Calculated properties

Formula & Space group & Case & Method & Remark & Magnetic moment [μB/atom] \\
\hline
Co8 Ta2 Ti1 W1 & P-4m2 & under 4 GPa & PBEsol & - & 0.15 \\
Co1 Pt2 Sc3 & P4/mmm & under 4 GPa & r²SCAN & doubtful & 0.15 \\
S10 V4 Zr1 & P-3m1 & under biaxial strain of -2% in the (0001) plane & r²SCAN+rVV10 & - & 0.26 \\
Ni3 Pt2 Ru1 & P3m1 & in the unit cell of RuNi$_3$Cu$_2$ & GAM & - & 0.32 \\
Sr2Mn4SnSi3 & Amm2 & - & HSE06 & - & 1.49 \\
Mn2 N1 Ni1 Pt1 & P4/mmm & under 10 GPa & PBEsol+SOC & - & 1.36 \\
Co5 Ni4 Rh1 & P3m1 & under biaxial strain of -1.5% in the (0001) plane & PBEsol & - & 1.13 \\
Mg2RuFeO6 & R3 & R3 order with 23% unlike pairs & PBEsol & doubtful & 0.20 \\
Al1 Au5 Mn1 & P4/mmm & - & HSE12 & - & 0.00 \\
Gd2CrO6 & I-42m & on the lattice of Gd2MoO6 & PBEsol & - & 1.56 \\
Ni3 O6 Pt1 & R3 & - & MS1 & not the ground state & 0.40 \\
Mo2 S6 Ti1 & P-31m & in the unit cell of Hf$_2$TiS$_6$ & r²SCAN+rVV10 & - & 0.44 \\
Cl6 Ge1 K1 V1 & C2 & UUDD spin arrangement & LDA+U & - & 0.00 \\
Cd1 Cs1 F6 Ni1 Rb1 & F-43m & spins antiparallel between neighbouring (001) planes & HISS & - & 0.00 \\
ordered NbTiRuAl$_{0.75}$Ga$_{0.25}$ & P-43m & - & optB88-vdW & - & 0.41 \\
Ag2 Mn2 O6 Zn1 & R-3 & - & HSE06 & - & 0.55 \\